First-principles data

formula & system & functional & remark & 0 K thermochemical threshold energy [eV] \\
\hline
gas-phase dissociative electron attachment e⁻ + nacnac → CH3NC(CH3)CHC(CH3)NCH2⁻ + H & parent molecule: the neutral radical of the N,N'-dimethyl-2,4-pentanediiminato ligand & r2SCAN-D4//ωB97X-D3(BJ) & not checked against measurements & 1.49 \\
gas-phase ion-pair formation e⁻ + InMe2(OSiH3) → InMe2⁺ + SiH3O⁻ + e⁻ & - & ωB97M-V//ωB97X-D3(BJ) & not checked against measurements & 6.93 \\
dissociative (e,2e) reaction of gas-phase Rh(O2CH)3 leading to neutral Rh(O2CH)2 and structurally rearranged O2CH⁺ & - & ωB97M-V//ωB97X-D3(BJ) & not checked against measurements & 10.39 \\
gas-phase dissociative ionization e⁻ + La(SMe)3 → La(SMe)2⁺ + SMe + 2 e⁻ & - & r2SCAN-D4//ωB97X-D3(BJ) & not checked against measurements & 8.96 \\
the gas-phase dissociative ionization e⁻ + InCl3(NH3) → InCl3⁺ + NH3 + 2 e⁻ & - & CCSD(T)//ωB97X-D3(BJ) & not checked against measurements & 12.35 \\
gas-phase dissociative ionization e⁻ + TeH(SMe) → TeH + SMe⁺ + 2 e⁻ & - & B2GP-PLYP-D3(BJ)//ωB97X-D3(BJ) & not checked against measurements & 11.15 \\
dissociative ionization of gas-phase FeF(CO)4 by electron impact to give Fe(CO)4⁺ + F + 2e⁻ & - & PBE0-D3(BJ)//ωB97X-D3(BJ) & not checked against measurements; a ground state's spin is unsure & 10.94 \\
gas-phase dissociative ionization e⁻ + SiH2(OMe) → SiH(OMe) + H⁺ + 2 e⁻ & - & B2GP-PLYP-D3(BJ)//ωB97X-D3(BJ) & not checked against measurements & 15.89 \\
gas-phase dissociative ionization e⁻ + GeHMe → GeH + CH3⁺ + 2 e⁻ & - & B2GP-PLYP-D3(BJ)//ωB97X-D3(BJ) & not checked against measurements & 12.42 \\
gas-phase dissociative ionization e⁻ + Mo(EtCp)(CO)(NO) → Mo(CO)(NO)⁺ + EtCp + 2 e⁻ & - & B2GP-PLYP-D3(BJ)//ωB97X-D3(BJ) & not checked against measurements; the double hybrid and the other functionals disagree & 12.88 \\
process InClI(g) + e⁻ → InI(g) + Cl⁺(g) + 2e⁻ & - & PBE0-D3(BJ)//ωB97X-D3(BJ) & not checked against measurements & 15.06 \\
the gas-phase ion-pair formation e⁻ + HfMe(NMe2) → HfMe⁺ + NMe2⁻ + e⁻ & - & ωB97M-V//ωB97X-D3(BJ) & not checked against measurements; the spin-orbit correction may lower a closed shell slightly too much; spin-contaminated & 9.83 \\
gas-phase V(NH2)3⁺ production via e⁻ + V(NH2)4 → V(NH2)3⁺ + NH2 + 2e⁻ & - & CCSD(T)//ωB97X-D3(BJ) & not checked against measurements; some of this molecule's thresholds have a large triples correction & 10.24 \\
gas-phase ion-pair formation e⁻ + GeH3(iPr) → GeH3⁻ + iPr⁺ + e⁻ & - & r2SCAN-D4//ωB97X-D3(BJ) & not checked against measurements & 8.57 \\
process SiH2Cl2(g) + e⁻ → SiHCl2(g) + H⁺(g) + 2e⁻ & - & PBE0-D3(BJ)//ωB97X-D3(BJ) & not checked against measurements & 17.31 \\
dissociative ionization of gas-phase GeOBr by electron impact to give GeBr⁺ + O + 2e⁻ & - & r2SCAN-D4//ωB97X-D3(BJ) & not checked against measurements & 11.72 \\